Computed values

With r2SCAN meta-GGA, we obtain for ordered Mg$_{0.75}$Zn$_{0.25}$O (space group P4/mmm) an axial thermal expansivity (1/a)(da/dT) at 300 K of 11.3 ppm/°C, an α$_{b}$ (300 K) of 11.3 ppm/°C and a c-axis CTE at 300 K of 11.2 ppm/°C.
With r2SCAN meta-GGA, we obtain for Co3In2S2 (space group R-3m) an axial thermal expansivity (1/a)(da/dT) at 300 K of 10.5 ppm/°C, an α$_{b}$ (300 K) of 10.5 ppm/°C and a c-axis CTE at 300 K of 24.0 ppm/°C.